When Al on Si's site next to B on C's site in 3C-SiC (F-43m) (3C polytype, charge -1, spin 1/2, about C3v symmetry, nucleus: Si with 3 C at 1.89 to 1.91 Å and 1 B at 1.91 Å, 1.91 Å from the atom with the most spin, mean of 3 alike) is calculated with HSE06, the net spin on the atom (in its Voronoi cell) is 0.016 electrons, the net s spin on the atom (in its PAW sphere) is -0.002 electrons, the net p spin on the atom (in its PAW sphere) is -0.002 electrons and the net d spin on the atom (in its PAW sphere) is 0.010 electrons.
When the Ta_Hf–Al_Zr center in ordered Hf0.5Zr0.5O2 (Pc) (polar orthorhombic phase, Hf and Zr in alternate (001) planes, charge -1, spin 1/2, about C1 symmetry, nucleus: Hf with 7 O at 2.09 to 2.32 Å, 3.42 Å from the atom with the most spin) is calculated with r²SCAN on HSE06 geometries, the net spin on the atom (in its Voronoi cell) is 0.012 electrons.
We ran HSE06 on the point defect Rh_i in diamond cubic Si (Fd-3m) (charge +1, spin 1, about Td symmetry, nucleus: Si with 4 Si at 2.36 to 2.40 Å and 1 Rh at 2.75 Å, 2.75 Å from the atom with the most spin, mean of 6 alike) and found that its net spin on the atom (in its Voronoi cell) is 0.024 electrons, its net s spin on the atom (in its PAW sphere) is 0.001 electrons, its net p spin on the atom (in its PAW sphere) is 0.004 electrons and its net d spin on the atom (in its PAW sphere) is 0.005 electrons.
We ran r²SCAN on HSE06 geometries on the v_O–S_O center in monoclinic HfO2 (charge -1, spin 1/2, on the O site with 3 Hf at a mean 2.08 Å and the O site with 3 Hf at a mean 2.08 Å, about C1 symmetry, nucleus: Hf with 7 O at 2.05 to 2.24 Å, 3.38 Å from the atom with the most spin) (remark: this charge is never the stable one) and found that its net spin on the atom (in its Voronoi cell) is 0.017 electrons.
When the point defect Tc_Zr in monoclinic ZrO2 (P21/c) (charge +2, spin 1/2, about C1 symmetry, nucleus: Zr with 7 O at 2.04 to 2.27 Å, 3.44 Å from the atom with the most spin) is calculated with PBEsol on HSE06 geometries, the net spin on the atom (in its Voronoi cell) is 0.007 electrons.
We ran DD-PBE0 on HSE06 geometries on the Si_Ga–O_P center in zinc-blende GaP (charge -1, spin 1/2, about C1 symmetry, nucleus: Ga with 4 P at 2.37 to 2.39 Å, 7.09 Å from the atom with the most spin) (remark: this charge is never the stable one) and found that its net spin on the atom (in its Voronoi cell) is 0.037 electrons.